Formula & Case & Theory & Atoms-in-molecules (AIM) charge of one aluminum atom 2.7 Å from the defect's center [e] & Atoms-in-molecules (AIM) charge of one aluminum atom 2.9 Å from the defect's center [e] & Atoms-in-molecules (AIM) charge of one oxygen atom 3.0 Å from the defect's center [e] & Atoms-in-molecules (AIM) charge of one oxygen atom 3.1 Å from the defect's center [e] & Atoms-in-molecules (AIM) charge of one oxygen atom 3.2 Å from the defect's center [e] & Atoms-in-molecules (AIM) charge of one oxygen atom 3.3 Å from the defect's center [e] \\
\hline
alpha-Al$_{2}$O$_{3}$ & Hf–Mg complex (HfAl–MgAl), charge 0 & DFT-r2SCAN & 2.51 & 2.51 & -1.65 & -1.60 & -1.65 & -1.55 \\